Computed values

crystal; case; theory; Ni-I bond length in the first product (bond formed by the reaction) [angstrom]; Ni-I Mayer BO (bond formed, product 1); Hirshfeld charge of Ni in the first product [e]; Si-Cl bond length in the second product (bond formed by the reaction) [angstrom]; Si-Cl Mayer BO (bond formed, product 2); Hirshfeld charge at the Si center of the second product [e]
the gas-phase ligand exchange Ni(tmeda)Cl2 + SiH2I2 → Ni(tmeda)ClI + SiH2ClI; tmeda: tetramethylethylenediamine; ωB97X-D3(BJ); 2.52; 0.90; 0.24; 2.04; 1.18; 0.30